Q: What does HSE06 give for K3Hg11 [Immm] (relaxed using the r2SCAN functional, a the shortest axis and c the longest)?
A: The specific Sharvin conductance, (001) plane is 0.245 ×10¹⁵ S/m², the specific Sharvin conductance, (100) plane is 0.277 ×10¹⁵ S/m², the specific Sharvin conductance, (010) plane is 0.234 ×10¹⁵ S/m², the specific Sharvin conductance, (110) plane is 0.272 ×10¹⁵ S/m², the specific Sharvin conductance, (101) plane is 0.280 ×10¹⁵ S/m² and the specific Sharvin conductance, (011) plane is 0.249 ×10¹⁵ S/m².

Task: estimate the r2SCAN result for a Zn atom (bonded to 4 O; 3.94 Å from the defect) at interstitial H (charge -1; as H on metal; nearest metals In at 1.8 Å, Zn at 2.0 Å, In at 2.2 Å, In at 2.7 Å and Zn at 2.8 Å) in a-InGaZnO4 (remark: not checked against measurements; a learned potential made the glass; usually not the lowest form at this charge; without the cell's charged background, about 0.2 eV higher per unit of positive charge; with the core hole its sign may differ).
Answer: Zn 1s binding energy shift in the initial-state approximation, relative to the Zn mean in the pristine film 0.06 eV and initial-state Zn 1s core-level binding energy shift relative to the same atom in the defect-free structure -0.04 eV

Q: What does r²SCAN+rVV10 give for one chlorine atom on suspended defect-free monolayer 1H-WS2 (at the landing position)?
A: The distance from the centre plane of the sheet is 3.98 Å, the net atomic charge of Cl from Bader analysis is -0.33 e, the magnetic moment in the PAW sphere of Cl is 0.42 μB, the minimum Cl(guest)–S(sheet) distance is 2.47 Å, the maximum displacement d_max of any atom in the sheet is 0.05 Å and the total magnetic moment is 1 Bohr magnetons.

Task: estimate the HISS result for Ir(Si) in β-Si3N4 [P63/m] (overall spin moment 1 μB when the defect charge is -2, 0 μB when it is -3, metastable arrangement when it is -2) (remark: the spin is unsure; this method missed its lab check).
Answer: transition level ε(−2/−3) measured from the VBM 4.98 eV and transition level ε(−2/−3) measured down from the CBM 1.65 eV

Task: estimate the r²SCAN on r²SCAN+rVV10 geometries result for a C atom (in C6H6N; bonded to N and 2 C) of the adsorbed product of the step OH* + aniline → NHPh* + H2O on hydroxylated monoclinic ZrO2(-111) surface (4.5 bridging OH/nm²) (at a coverage of 0.75/nm²) (remark: the product may have lower forms).
Answer: Bader effective charge of carbon in the ground state 0.46 e, C Bader charge (core-hole state, incl. hole charge) -0.80 e and screening electrons gained by the adsorbate with the core hole (Bader count, which overstates charge transfer) 0.19

Q: What does r²SCAN+rVV10 give for Al,Ce-codoped t-HfO2 (P42/nmc) with 12.5% Al and 6.25% Ce on the cation sublattice and 3.12% of O sites vacant for charge compensation (σ = 0, single SQS configuration, Hf26Al4Ce2O62) (remark: not checked against measurements; the tetragonal cell is distorted, and is tetragonal only on average)?
A: The shortest pseudocubic lattice parameter is 5.048 Å, the middle pseudocubic lattice parameter is 5.065 Å and the longest pseudocubic lattice constant is 5.190 Å.

Task: estimate the rev-vdW-DF2 result for an adsorbed layer of SiH on Si-terminated C54-TiSi2(111) (lateral cell area: 1.36 nm²) (remark: not checked against measurements; lies above a mixture of thinner and denser layers in rev-vdW-DF2).
Answer: average formation energy per adsorbate at a coverage of 4.4 nm⁻², relative to gas-phase SiH4 and H2 -0.36 eV

Task: estimate the optB88-vdW//r²SCAN+rVV10 result for the reaction Si-H* + SiMe3(NMe2) → Si-NMe2* + SiHMe3 (SiMe3(NMe2) = (dimethylamino)trimethylsilane) on Si(110), with one H on each top Si atom (1.25 nm² cell) (remark: r2SCAN+rVV10 missed its lab check on barriers).
Answer: activation energy from the adsorbed state 2.28 eV and saddle-point energy relative to the isolated reactants 1.67 eV

Task: estimate the PBEsol on rescaled r²SCAN geometries result for a freestanding [111]-oriented nanowire, 0.57 nm in diameter, of Ta [Im-3m] (4 atoms/cell) (remark: not checked against measurements; partly reconstructed from the ideal cut).
Answer: E − E_bulk per atom at 0 K 2.392 eV atom⁻¹ and excess energy per unit nominal surface area at 0 K 3.05 J/m2

Q: What does DD-r²SCAN give for W(i) in wurtzite GaN (most stable geometry for each charge state) (remark: not checked against measurements)?
A: The relaxation volume ΔV_rel of the +3 charge state, Fermi energy at the valence band edge is 20.7 Å^3, the ΔV_rel (q = +3, EF = EC) is 38.8 Å^3, the linear strain dependence of the formation energy under in-plane biaxial tension on (001), defect charge +3, Fermi level pinned at the valence band edge is -515 meV/%, the rate of change of the formation energy with uniaxial-stress tensile strain along [100], q = +3, Fermi energy at the valence band edge, lowest value over orientations is -190 meV/% and the strain coefficient of the formation energy (tension positive) for uniaxial loading along [100] with free lateral relaxation, most positive over orientations, charge +3, Fermi level at EV is -165 meV/%.

Task: estimate the r2SCAN result for wurtzite Al0.67Sc0.33N with Hf on 12.5% of the cation sites and compensating vacancies on 4.17% of the cation sites (stress-free, one quasi-random Al24Sc16Hf6N48 cell) (remark: not checked against measurements).
Answer: unit-cell edge length a 3.387 Å and c lattice parameter 4.814 Å

Q: What does r²SCAN+rVV10 give for the reaction O-[C4H12NSi]* + Mo(NtBu)2(NMe2)2 → O-Mo(NtBu)2(NMe2)* + [C4H12NSi]NMe2 (Mo(NtBu)2(NMe2)2 = bis(tert-butylimido)bis(dimethylamido)molybdenum) at a full inhibitor layer of bis(dimethylamino)dimethylsilane (bound by SiMe2(NMe2)2 + H* → SiC4H12N* + C2H7N; 1.8 per nm²) on OH-terminated amorphous Al2O3 (7.2 OH nm⁻²) (slab cell with a surface area of 1.11 nm²) (remark: not checked against measurements; a higher saddle may lie on the way; an unconfirmed saddle; one patch of a glass that a learned potential made; the slab has a lower form)?
A: The saddle-point energy relative to the isolated reactants is 2.74 eV.